| Formula | System | Functional | Remark | Optical dielectric constant normal to the c-axis | High-frequency relative permittivity ε∞ along c |
|---|---|---|---|---|---|
| wurtzite GaN with Mg on 4.17% of the cation sites and Nb on 2.08% of the cation sites | stress-free, one quasi-random Ga45Mg2NbN48 cell | DFT-LDA | the same calculation in r2SCAN+rVV10 missed its lab check | 5.76 | 5.97 |
| wurtzite-structure AlN with 25% of its cation sites occupied by Sc | (0001) film, εxx = εyy = 0%, single SQS cell (Al36Sc12N48) | DFT-LDA | the same calculation in r2SCAN+rVV10 missed its lab check | 5.14 | 5.41 |
| calcium- and silicon-codoped wurtzite Al0.75Sc0.25N, with 2.08% and 2.08% of cation sites occupied, respectively | stress-free, Al34Sc12SiCaN48 SQS supercell, one configuration | r²SCAN | the same calculation in r2SCAN+rVV10 missed its lab check | 4.80 | 5.00 |
| wurtzite Al0.75Sc0.25N with Zn on 8.33% of the cation sites and Si on 8.33% of the cation sites | stress-free, one quasi-random Al28Sc12Si4Zn4N48 cell | r2SCAN+rVV10 | this method missed its lab check | 4.96 | 5.19 |